{"formula": "prereaction complex for gas-phase formation of Ge(OH)4 and H2 from GeH(OH)3 and H2O by protonolysis", "case": "spin multiplicity 1", "xc": "ωB97X-D3(BJ)", "d(Ge–H) for the bond broken by the reaction [Å]": 1.52, "MBO of the Ge–H bond that breaks in the reaction": 0.95, "d(H–O) for the bond broken by the reaction [Å]": 0.98, "MBO of the H–O bond that breaks in the reaction": 0.97, "r_Ge–O (bond formed during the reaction) [Å]": 3.46, "Mayer bond order (MBO) of the Ge–O bond created during the reaction": 0.03}